Simulation summary

| compound | symmetry | theory | remark | result | experiment |
|---|---|---|---|---|---|
| monoclinic Ca8ZnSn2 | C2/m | r²SCAN | - | enthalpy of formation -0.42 eV per atom | - |
| tetragonal La2MgNi3Sn4 | P-4m2 | r²SCAN | - | 450 nm reflectance 44 %; 550 nm reflectance 47 %; 633 nm reflectance 46 %; 650 nm reflectance 46 % | - |
| tetragonal LiLaMo2O8 | I-4 | r²SCAN shifted to the HSE06 gap | - | long-wavelength refractive index 2.08; clamped-ion dielectric permittivity ε(∞) 4.32; refractive index at 589 nm 2.13; long-wavelength refractive-index anisotropy 0.053; birefringence value (Δn) at λ = 589 nm 0.057; Abbe number (νd) 28 | LiLaMo2O8 (I41/a): refractive index = 2.05 (single crystal, approximate, 2% Nd-doped laser crystal, listed for 1.06 um emission) |
| trigonal NaBaIrF6 | P312 | r²SCAN | - | volume 16.9 A^3/atom | - |
| rhombohedral Na3Bi3PaTe8 | R-3m | r²SCAN+rVV10 | - | dNN(Pa–Te) 3.12 Å; dNN(Bi–Te) 3.14 Å; dNN(Na–Te) 3.22 Å | - |
| hexagonal Dy5Ru19P12 | P-62m | r²SCAN | - | ρλ product along the least favorable axis 71.6 ×10⁻¹⁶ Ω m² | - |
| triclinic AuSe6Cl2 | P-1 | HSE06 | - | calculated smallest direct band-gap energy Eg,dir 1.15 eV | - |
| PdAgZn2 | P4/mmm | r²SCAN | - | mean ε2 over 800–2500 nm (interband only, no Drude term) 12 | - |
| rhombohedral Cu2Cr3TiS8 | R-3m | r²SCAN | metallic, and in good metals electrons carry most of the heat | Pugh's ductility index (B/G) 2.43; longitudinal sound velocity 6.07 km/s; transverse elastic wave velocity vt 3.13 km/s; Debye-averaged speed of sound 3.50 km/s; Debye temperature (ΘD) 403 K; minimal lattice thermal conductivity (k_min) 1.0 W/(m K) | - |
| Pd4Au5Ga | C2/m | r²SCAN | - | real part of the relative permittivity at 633 nm -8.5; imaginary dielectric function ε2(633 nm) 17 | - |
| Y2Cu2O5 | C2/m | r²SCAN | - | hull distance 61 meV/atom; E_coh per atom 5.79 eV per atom; mass density 5.85 g/cm³ | - |
| rhombohedral CdSO3 | R-3 | r²SCAN | - | band gap pressure coefficient 72.7 meV/GPa; calculated ∂Eg/∂(ln V) -4.22 eV; calculated slope of the minimum direct gap vs. ln(V/V0) -4.98 eV; bulk modulus 58.0 GPa | - |
| tetragonal ZrTa4Ru5 | P4/mmm | r²SCAN | - | net magnetic moment μ 0.02 Bohr magnetons per atom | - |
| tetragonal YPd2P2 | P4/nmm | r²SCAN | - | occupation n_4d per Y atom 2.1; EF-referenced center of mass of the occupied Y 4d partial DOS -3.13 eV; occupation n_4d per Pd atom 9.1; EF-referenced center of mass of the occupied Pd 4d partial DOS -4.29 eV; occupation n_3p per P atom 3.7; EF-referenced center of mass of the occupied P 3p partial DOS -4.56 eV | - |
| orthorhombic KHgOCl | Pmma | r²SCAN+rVV10 | - | occupation n_3p per Cl atom 5.8; normalized first moment of the occupied Cl 3p projected density of states about the VBM -1.14 eV | - |
| Li6BrCl5 | C2/m | r²SCAN | - | average electron effective mass 0.47 m0 | - |